DFT results

ZrCu2Ga (Fm-3m), (110) surface, 6.5 Å film; r²SCAN+SOC; calculated band gap E_g 0.00 eV
ScHfZr6 (P-6m2), Zr_i^0 defect, 24-site supercell; DFT (LDA); density of states within about 0.4 eV of the Fermi energy 1.135 states/eV per atom